- WPb2 (0001) (space group P6222), 7.6 Å thin film: DFT (PBE) average DOS within approximately ±0.2 eV of the Fermi level 1.317 states/eV per atom
- HfNiGeSi (space group Pmn21): AM05 average DOS within approximately ±0.2 eV of the Fermi level 0.327 states/eV per atom
- ZrBr (space group R-3m), isolated sheet, 2 layers thick: r2SCAN meta-GGA (remark: doubtful) average DOS within approximately ±0.2 eV of the Fermi level 0.170 states/eV per atom
- Fe2CoNiB2 (110) (space group Fmm2), 3.6 Å thin film: DFT (PBEsol) average DOS within approximately ±0.2 eV of the Fermi level 0.846 states/eV per atom, spin polarisation in the vicinity of the Fermi level -48.37 %, maximum spin magnetic moment on a single atom 2.370 μB
- TaSSe (space group P21/m), isolated sheet, 3 layers thick: r2SCAN+D3(BJ) average DOS within approximately ±0.2 eV of the Fermi level 0.457 states/eV per atom
- TaC (space group P63mc): DFT (PBE) (remark: doubtful: the average over energy may be far from the value at the Fermi level itself, and can even change the other way) average DOS within approximately ±0.2 eV of the Fermi level 0.365 states/eV per atom
- Hf2NbN3 (001) (space group Cmcm), 8.9 Å thin film: DFT (PBEsol) average DOS within approximately ±0.2 eV of the Fermi level 0.393 states/eV per atom
- ordered Hf0.5Ti0.5S0.5Se1.5 (space group Pm), isolated sheet, 2 layers thick: DFT (PBE) (remark: doubtful) average DOS within approximately ±0.2 eV of the Fermi level 0.139 states/eV per atom
- NiZnSn2, (10-10)-cut slab, roughly 7 Å in thickness, outermost Sn sites occupied by Ge: DFT (PBEsol) (remark: doubtful) average DOS within approximately ±0.2 eV of the Fermi level 0.417 states/eV per atom
- MoCo (space group P4/mmm), (101) surface, 17.0 Å film: AM05 average DOS within approximately ±0.2 eV of the Fermi level 0.887 states/eV per atom
- AuCu5, (001) film, about 13 Å thick ({111} on the underlying cubic axes), with Ni for the outermost Cu: DFT (PBE) average DOS within approximately ±0.2 eV of the Fermi level 0.996 states/eV per atom, spin polarisation in the vicinity of the Fermi level -63.78 %, maximum spin magnetic moment on a single atom 0.619 μB
- PdNiGe2 (space group Pmn21): DFT (PBE) average DOS within approximately ±0.2 eV of the Fermi level 0.290 states/eV per atom
- C54 TiGe2 (space group Fddd), (100) surface, 3.7 Å film: DFT (PBE) average DOS within approximately ±0.2 eV of the Fermi level 0.663 states/eV per atom
- Co2ZrSi2 (100) (space group I4/mmm), 5.6 Å thin film: PW91 average DOS within approximately ±0.2 eV of the Fermi level 1.021 states/eV per atom
- IrPtSi2, (100)-cut slab, with a thickness of about 7 Å, orientation given in the ordered crystal's own axes: r2SCAN meta-GGA average DOS within approximately ±0.2 eV of the Fermi level 0.434 states/eV per atom
- C54 TiSi2 (space group Fddd), (010) surface, 8.3 Å film: revPBE average DOS within approximately ±0.2 eV of the Fermi level 0.535 states/eV per atom
- fcc Ru (111), 10.9 Å thin film: DFT (PBE) average DOS within approximately ±0.2 eV of the Fermi level 1.239 states/eV per atom
- TaV (space group Cmmm), (100) surface, 9.6 Å film: DFT-LDA average DOS within approximately ±0.2 eV of the Fermi level 1.119 states/eV per atom
- TaGa2Al, (100) film, about 8 Å thick, with Sn for the outermost Al: DFT (PBEsol) average DOS within approximately ±0.2 eV of the Fermi level 0.366 states/eV per atom
- ordered Hf0.5Ti0.5Si2 (010) (space group Amm2), 5.4 Å thin film: DFT (PBE) average DOS within approximately ±0.2 eV of the Fermi level 0.812 states/eV per atom
- Ni3Zn2Sn2 (001) (space group C2/m), 4.7 Å thin film: DFT-LDA average DOS within approximately ±0.2 eV of the Fermi level 0.814 states/eV per atom
- Ru2CuAl (space group Pmn21), (100) surface, 6.5 Å film: DFT (PBEsol) average DOS within approximately ±0.2 eV of the Fermi level 0.849 states/eV per atom
- TiSn2Se6 (space group C2/m), isolated sheet, 1 layer thick: DFT-LDA average DOS within approximately ±0.2 eV of the Fermi level 0.270 states/eV per atom
- TiS2 (space group P-3m1), isolated sheet, 2 layers thick: DFT-LDA (remark: doubtful) average DOS within approximately ±0.2 eV of the Fermi level 0.169 states/eV per atom
- HfTiN (space group Pmn21), (100) surface, 4.7 Å film: BLYP average DOS within approximately ±0.2 eV of the Fermi level 1.006 states/eV per atom
- TaNbWC3 (010) (space group Imm2), 4.4 Å thin film: RPBE average DOS within approximately ±0.2 eV of the Fermi level 0.497 states/eV per atom
- B11 TiAg (space group P4/nmm): DFT (PBEsol) average DOS within approximately ±0.2 eV of the Fermi level 0.464 states/eV per atom, average v_F 3.942 10⁵ m/s
- LaAu (space group Cmcm), (010) surface, 5.7 Å film: DFT (PBEsol) average DOS within approximately ±0.2 eV of the Fermi level 1.139 states/eV per atom
- C40 NbSi2 (0001) (space group P6222), 10.9 Å thin film: DFT (PBE) average DOS within approximately ±0.2 eV of the Fermi level 0.750 states/eV per atom
- W2CSi (space group P-6m2), (11-20) surface, 10.4 Å film: r2SCAN meta-GGA average DOS within approximately ±0.2 eV of the Fermi level 0.407 states/eV per atom
- WMo2 (010) (space group Fmmm), 4.5 Å thin film: DFT (PBE) average DOS within approximately ±0.2 eV of the Fermi level 1.038 states/eV per atom
- TaOs2Al (110) (space group Fm-3m), 4.4 Å thin film: DFT (PBEsol) average DOS within approximately ±0.2 eV of the Fermi level 0.907 states/eV per atom